First-principles data

Formula & Space group & Case & Theory & CBM effective mass [mₑ] \\
\hline
Zr2HfSiO8 & Cmmm & on the lattice of Zr2TiSiO8 & optB88-vdW & 0.87 \\